Calculated properties

formula; space group; case; theory; remark; result
TlUF₆; R-3; -; HSE06 hybrid DFT; doubtful; "Voigt–Reuss–Hill shear modulus 4.66 GPa; VRH Young's modulus 11.82 GPa; single-crystal elastic constant C11 21.66 GPa; single-crystal elastic constant C12 9.58 GPa; single-crystal elastic constant C13 3.48 GPa; single-crystal elastic constant C33 9.51 GPa"
Au2TeS; Cmc21; -; MACE-MPA-0 (machine-learned potential); -; "Voigt–Reuss–Hill shear modulus 7.90 GPa; VRH Young's modulus 21.51 GPa; Hill-averaged Poisson ratio 0.361; vL (polycrystal) 2.039 km/s; vt (polycrystal) 0.951 km/s; Debye temperature from elastic wave velocities 107.2 K"
PbMg₂ZnSe₄; Pm; -; SevenNet-l3i5 (machine-learned potential); -; "Voigt–Reuss–Hill shear modulus 7.35 GPa; VRH Young's modulus 20.76 GPa; Hill-averaged Poisson ratio 0.412; vL (polycrystal) 3.277 km/s; vt (polycrystal) 1.269 km/s; Debye temperature from elastic wave velocities 139.5 K"
ScGaWO6; P-31c; -; r2SCAN meta-GGA; -; "Voigt–Reuss–Hill shear modulus 85.59 GPa; VRH Young's modulus 222.2 GPa; single-crystal elastic constant C11 338.2 GPa; single-crystal elastic constant C12 161.3 GPa; single-crystal elastic constant C13 120.6 GPa"
Ag₂NiAl₃; P3m1; -; MACE-MPA-0 (machine-learned potential); -; "Voigt–Reuss–Hill shear modulus 29.41 GPa; VRH Young's modulus 79.54 GPa; single-crystal elastic constant C11 127.3 GPa; single-crystal elastic constant C12 71.30 GPa; single-crystal elastic constant C13 63.85 GPa; single-crystal elastic constant C33 156.5 GPa"
UAu₄Al; F-43m; -; MACE-MPA-0 (machine-learned potential); -; "Voigt–Reuss–Hill shear modulus 16.33 GPa; VRH Young's modulus 46.55 GPa; single-crystal elastic constant C11 120.2 GPa; single-crystal elastic constant C12 96.28 GPa; single-crystal elastic constant C44 20.08 GPa; Hill-averaged Poisson ratio 0.426"
BaCo₂Si₂; I4/mmm; -; PET-OMat-S (machine-learned potential); -; "Voigt–Reuss–Hill shear modulus 48.77 GPa; VRH Young's modulus 120.2 GPa; single-crystal elastic constant C11 154.0 GPa; single-crystal elastic constant C12 50.65 GPa; single-crystal elastic constant C13 45.12 GPa; single-crystal elastic constant C33 100.3 GPa"
C₃H₃BrN₂O₃; P2₁/m; -; rVV10; -; "Voigt–Reuss–Hill shear modulus 6.79 GPa; VRH Young's modulus 17.60 GPa; Hill-averaged Poisson ratio 0.296"
Cu₂SnSiP₄; I-4; -; PET-OMAD-S (machine-learned potential); -; "Voigt–Reuss–Hill shear modulus 21.76 GPa; VRH Young's modulus 60.35 GPa; single-crystal elastic constant C11 103.1 GPa; single-crystal elastic constant C12 82.67 GPa; single-crystal elastic constant C13 78.99 GPa; single-crystal elastic constant C33 113.8 GPa"
Sc6PtS2; P-62m; -; PET-OMAD-S (machine-learned potential); -; "Voigt–Reuss–Hill shear modulus 41.71 GPa; VRH Young's modulus 107.3 GPa; single-crystal elastic constant C11 134.2 GPa; single-crystal elastic constant C12 69.25 GPa; single-crystal elastic constant C13 60.43 GPa; single-crystal elastic constant C33 110.6 GPa"
AlSF; P-1; -; PET-MAD-S 1.6+D3(BJ) (machine-learned potential); -; "Voigt–Reuss–Hill shear modulus 19.75 GPa; VRH Young's modulus 48.87 GPa; Hill-averaged Poisson ratio 0.238"
Be₂Ge₂P₃Sb; C2; constrained to the Be₂Ge₂P₃As lattice; DFT (PBEsol); -; "Voigt–Reuss–Hill shear modulus 59.83 GPa; VRH Young's modulus 150.0 GPa; Hill-averaged Poisson ratio 0.254; vL (polycrystal) 6.416 km/s; vt (polycrystal) 3.686 km/s"